| Crystal | System | Functional | Remark | log₁₀ of the uptake selectivity ratio, CoSi2(111) over HfO2, at 150 °C | log₁₀ of the uptake selectivity ratio, CoSi2(111) over HfO2, at 250 °C | log₁₀ of the uptake selectivity ratio, CoSi2(111) over HfO2, at 350 °C |
|---|---|---|---|---|---|---|
| bare CoSi2(111), ending in a Si-Co-Si trilayer versus amorphous HfO2 with 6.7 OH per nm² | initial uptake of tetrakis(dimethylamido)hafnium with no inhibitor, precursor at 10 Pa | transition-state theory on rev-vdW-DF2//r2SCAN+rVV10 (no better than guessing on published processes) | this method missed its lab check on sticking probabilities; first steps on ideal surfaces, not a film's selectivity; one patch of a glass that a learned potential made; this approach missed its lab check on selectivity; uptake on CoSi2(111) may be too high | 0.0 | 0.0 | 0.2 |